Simulation summary

At the r2SCAN meta-GGA level, NaSi6 (space group Cmcm) shows a sodium electric field gradient (Vzz) of -0.05 ×10²¹ V/m², a ηQ(Na) of 0.42, a magnitude of the Na quadrupole coupling constant of 0.133 MHz and a highest nuclear quadrupole resonance frequency of sodium of 0.069 MHz.
According to r2SCAN meta-GGA, NiPt6Sn (space group P4/mmm) has a nickel electric field gradient (Vzz) of 2.55 ×10²¹ V/m², a ηQ(Ni) of 0.51, a magnitude of the Ni quadrupole coupling constant of 10.0 MHz, a highest nuclear quadrupole resonance frequency of nickel of 5.21 MHz, a tin electric field gradient (Vzz) of -2.26 ×10²¹ V/m² and a ηQ(Sn) of 0.23.
According to r2SCAN meta-GGA, Mg2HfPd9 (space group P4/mmm) has a magnesium electric field gradient (Vzz) of 0.12 ×10²¹ V/m², a ηQ(Mg) of 0.00, a magnitude of the Mg quadrupole coupling constant of 0.584 MHz, a highest nuclear quadrupole resonance frequency of magnesium of 0.175 MHz, a hafnium electric field gradient (Vzz) of -1.63 ×10²¹ V/m² and a ηQ(Hf) of 0.00.
At the r2SCAN meta-GGA level, SrCaZn2 (space group P4/mmm) shows a strontium electric field gradient (Vzz) of 2.50 ×10²¹ V/m², a ηQ(Sr) of 0.00, a magnitude of the Sr quadrupole coupling constant of 18.5 MHz, a highest nuclear quadrupole resonance frequency of strontium of 3.08 MHz, a calcium electric field gradient (Vzz) of -0.28 ×10²¹ V/m² and a ηQ(Ca) of 0.00.
According to r2SCAN+U, Ag2MnF8 (space group C2/m) has a silver electric field gradient (Vzz) of 19.8 ×10²¹ V/m², a ηQ(Ag) of 0.14, a manganese electric field gradient (Vzz) of 2.88 ×10²¹ V/m², a ηQ(Mn) of 0.17, a magnitude of the Mn quadrupole coupling constant of 23.0 MHz and a highest nuclear quadrupole resonance frequency of manganese of 6.85 MHz.
At the r2SCAN+rVV10 level, Na3LuI6 (space group C2) shows a lutetium electric field gradient (Vzz) of -2.28 ×10²¹ V/m², a ηQ(Lu) of 0.69, a magnitude of the Lu quadrupole coupling constant of 192 MHz and a highest nuclear quadrupole resonance frequency of lutetium of 39.2 MHz.
According to r2SCAN+U, Tl2GaNp3O12 (space group P-1) has a thallium electric field gradient (Vzz) of -7.04 ×10²¹ V/m², a ηQ(Tl) of 0.64, a gallium electric field gradient (Vzz) of 4.11 ×10²¹ V/m², a ηQ(Ga) of 0.62, a magnitude of the Ga quadrupole coupling constant of 17.0 MHz and a highest nuclear quadrupole resonance frequency of gallium of 9.02 MHz.
According to r2SCAN meta-GGA, BiP2O7 (space group P2_1/c) has a bismuth electric field gradient (Vzz) of -10.6 ×10²¹ V/m², a ηQ(Bi) of 0.97, a magnitude of the Bi quadrupole coupling constant of 108 MHz and a highest nuclear quadrupole resonance frequency of bismuth of 16.6 MHz.
According to r2SCAN meta-GGA, La2Ni3RuSn4 (space group P-4m2) has a lanthanum electric field gradient (Vzz) of -2.30 ×10²¹ V/m², a ηQ(La) of 0.83, a magnitude of the La quadrupole coupling constant of 11.5 MHz, a highest nuclear quadrupole resonance frequency of lanthanum of 2.27 MHz, a ruthenium electric field gradient (Vzz) of -3.53 ×10²¹ V/m² and a ηQ(Ru) of 0.00.
At the r2SCAN meta-GGA level, K3SnF9 (space group C2/c) shows a tin electric field gradient (Vzz) of 3.10 ×10²¹ V/m² and a ηQ(Sn) of 0.56.
According to r2SCAN meta-GGA, MgPdAu (space group P6_3/mmc) has a magnesium electric field gradient (Vzz) of 1.28 ×10²¹ V/m², a ηQ(Mg) of 0.00, a magnitude of the Mg quadrupole coupling constant of 6.16 MHz, a highest nuclear quadrupole resonance frequency of magnesium of 1.85 MHz, a palladium electric field gradient (Vzz) of -5.71 ×10²¹ V/m² and a ηQ(Pd) of 0.00.
According to r2SCAN meta-GGA, La2YCu6 (space group P6/mmm) has a copper electric field gradient (Vzz) of 5.84 ×10²¹ V/m², a ηQ(Cu) of 0.32, a magnitude of the Cu quadrupole coupling constant of 31.1 MHz and a highest nuclear quadrupole resonance frequency of copper of 15.8 MHz.